Calculated properties

compound & space group & system & method & result \\
\hline
monoclinic Ga$_{2}$Se$_{3}$ & - & neutral Se vacancy ($\mathrm{V_{Se}}$), 4a site (0.13, 0.41, 0.36), Se-rich conditions & r2SCAN & formation energy before relaxation 2.65 eV; net moment change 0.0 Bohr magnetons \\
L21 SnMnCo$_{2}$ & - & neutral Co vacancy ($\mathrm{V_{Co}}$), Co-rich growth conditions & r2SCAN & formation energy before relaxation 0.68 eV; net moment change 0.8 Bohr magnetons \\
orthorhombic inverse perovskite Sr$_{3}$SiO & - & neutral Si vacancy ($\mathrm{V_{Si}}$), Si-rich growth conditions & r2SCAN+rVV10 & formation energy before relaxation 3.30 eV; net moment change 0.0 Bohr magnetons \\
ferroelectric Al$_{2}$BaO$_{4}$ & - & neutral Ba vacancy ($\mathrm{V_{Ba}}$), 6c site (0.01, 0.5, 0.01), under Ba-rich conditions & r2SCAN & formation energy before relaxation 11.30 eV; net moment change 2 Bohr magnetons \\
Al$_{9}$Ni$_{3}$Y & R32, #155 & neutral Al vacancy ($\mathrm{V_{Al}}$), 6c site (0, 0, 0.39), under Al-rich conditions & r2SCAN & formation energy before relaxation 2.91 eV; net moment change 0.0 Bohr magnetons \\
AsSe$_{2}$ & C2, #5 & neutral Se vacancy ($\mathrm{V_{Se}}$), 4c site (0.09, 0.37, 0.57), under Se-rich conditions & r2SCAN+rVV10 & formation energy before relaxation 1.61 eV; net moment change 0.0 Bohr magnetons \\
In$_{2}$GeS & I$\bar{4}$2d, #122 & neutral In vacancy ($\mathrm{V_{In}}$), In-rich growth conditions & r2SCAN+rVV10 & formation energy before relaxation 3.37 eV \\
Sc$_{7}$BCl$_{12}$ & R3, #146 & neutral B vacancy ($\mathrm{V_{B}}$), B-rich growth conditions & r2SCAN & formation energy before relaxation 2.98 eV; net moment change 3 Bohr magnetons \\
Sc$_{6}$TeO$_{12}$ & R$\bar{3}$, #148 & neutral O vacancy ($\mathrm{V_{O}}$), 18f (0.03, 0.19, 0.88), under oxygen-rich growth conditions & r2SCAN & formation energy before relaxation 4.66 eV; net moment change 0.0 Bohr magnetons \\
Sc$_{2}$CaO$_{4}$ & Pnma, #62 & neutral Ca vacancy ($\mathrm{V_{Ca}}$), Ca-rich growth conditions & r2SCAN & formation energy before relaxation 10.48 eV \\
CoTi2S4 & C2/m & neutral Co vacancy, Co-rich & r2SCAN & formation energy before relaxation 0.28 eV; net moment change 1.4 Bohr magnetons \\
Sc$_{5}$Se$_{6}$ & C2/m, #12 & neutral Sc vacancy ($\mathrm{V_{Sc}}$), 4h site at (0, 0.16, 0.5), Sc-rich conditions & r2SCAN & formation energy before relaxation 1.58 eV; net moment change 0.0 Bohr magnetons \\
V$_{4}$Ag$_{2}$SrO$_{12}$ & P4/nbm, #125 & neutral Ag vacancy ($\mathrm{Vac_{Ag}}$), Ag-rich growth conditions & r2SCAN & formation energy before relaxation 1.76 eV; net moment change 1 Bohr magnetons \\
Al$_{14}$Ca$_{11}$O$_{32}$ & C2, #5 & neutral O vacancy ($\mathrm{V_{O}}$), 4c site (0.22, 0.3, 0.63), under O-rich conditions & r2SCAN & formation energy before relaxation 6.16 eV; net moment change 0.0 Bohr magnetons \\
CuK$_{6}$Si$_{2}$O$_{8}$ & P$\bar{1}$, #2 & neutral K vacancy ($\mathrm{V_{K}}$), 2i, frac. coords. 0.35 0.67 0.33, μ_K at the K-rich limit & r2SCAN & formation energy before relaxation 3.62 eV; net moment change 1 Bohr magnetons \\
ZrSe3 & P21/m & neutral Se vacancy, site 2e at 0.04 0.25 0.83, Se-rich & r2SCAN+rVV10 & formation energy before relaxation 1.31 eV; net moment change 0.0 Bohr magnetons \\
Y2WO6 & P212121 & neutral O vacancy, site 4a at 0.24 0.32 0.02, O-rich & r2SCAN & formation energy before relaxation 5.99 eV; net moment change 0.0 Bohr magnetons \\
InHo$_{2}$ & P6$_{3}$/mmc, #194 & neutral Ho vacancy ($\mathrm{V_{Ho}}$), 2a site (0, 0, 0), Ho-rich conditions & r2SCAN & formation energy before relaxation 1.68 eV; ΔM$_{tot}$ (excluding 4f moments) -2.3 Bohr magnetons \\
BaSi$_{2}$O$_{5}$ & C2/c, #15 & neutral Ba vacancy ($\mathrm{V_{Ba}}$), 8f (0.16, 0.45, 0.44), under barium-rich growth conditions & r2SCAN & formation energy before relaxation 12.45 eV; net moment change 2 Bohr magnetons \\
ZnN$_{6}$ & P2$_{1}$/c, #14 & neutral N vacancy ($\mathrm{V_{N}}$), Wyckoff 4e, x = 0.2, y = 0.74, z = 0.64, nitrogen-rich growth conditions & r2SCAN+rVV10 & formation energy before relaxation 0.43 eV; net moment change 1 Bohr magnetons \\
Ga$_{2}$Zr$_{5}$C$_{3}$ & R$\bar{3}$m, #166 & neutral C vacancy ($\mathrm{V_{C}}$), 6c site (0, 0, 0.36), under C-rich conditions & r2SCAN & formation energy before relaxation 3.22 eV; net moment change 0.0 Bohr magnetons \\
ZrSnTe & P4/nmm & neutral Zr vacancy, Zr-rich & r2SCAN & formation energy before relaxation 2.46 eV; net moment change 0.0 Bohr magnetons \\
Ag$_{2}$OF$_{2}$ & C2/m, #12 & neutral F vacancy ($\mathrm{V_{F}}$), 4i, frac. coords. 0.31 0 0.38, μ_F at the F-rich limit & r2SCAN & formation energy before relaxation 3.23 eV \\
Ca$_{3}$SbO$_{6}$ & R$\bar{3}$, #148 & neutral Ca vacancy ($\mathrm{V_{Ca}}$), Ca-rich growth conditions & r2SCAN & formation energy before relaxation 10.53 eV; net moment change -4.2 Bohr magnetons \\
HfCr$_{3}$Cu$_{2}$S$_{8}$ & Pmna, #53 & neutral Cr vacancy ($\mathrm{V_{Cr}}$), Wyckoff site 4g, x = 0.25, y = 0.75, z = 0.25, chromium-rich environment & r2SCAN & formation energy before relaxation 5.25 eV; net moment change -5.8 Bohr magnetons \\
Ga4Al5 & Cmmm & neutral Al vacancy, site 2c at 0.5 0 0.5, Al-rich & r2SCAN & formation energy before relaxation 0.11 eV \\
SnSr$_{2}$ & Pnma, #62 & neutral Sr vacancy ($\mathrm{V_{Sr}}$), 4c site (0.15, 0.25, 0.57), under Sr-rich conditions & r2SCAN & formation energy before relaxation 2.79 eV \\
molybdenite (MoS$_{2}$) & P6$_{3}$/mmc, #194 & neutral Mo vacancy ($\mathrm{V_{Mo}}$), Mo-rich growth conditions & r2SCAN+rVV10 & formation energy before relaxation 7.58 eV; net moment change 0.0 Bohr magnetons \\
Ni & Fm-3m & neutral Ni vacancy, Ni-rich & r2SCAN & formation energy before relaxation 1.58 eV; net moment change -0.6 Bohr magnetons \\
Zn$_{15}$Cu$_{2}$Ca$_{2}$ & R$\bar{3}$m, #166 & neutral Ca vacancy ($\mathrm{V_{Ca}}$), Ca-rich growth conditions & r2SCAN & formation energy before relaxation 3.05 eV; net moment change 0.0 Bohr magnetons \\
Y$_{2}$O$_{2}$CN$_{2}$ & P$\bar{3}$m1, #164 & neutral N vacancy ($\mathrm{V_{N}}$), N-rich growth conditions & r2SCAN & formation energy before relaxation 4.34 eV; net moment change 1 Bohr magnetons \\
C54 TiSi$_{2}$ & Fddd, #70 & neutral Ti vacancy ($\mathrm{V_{Ti}}$), Ti-rich growth conditions & r2SCAN & formation energy before relaxation 4.29 eV; net moment change 0.0 Bohr magnetons \\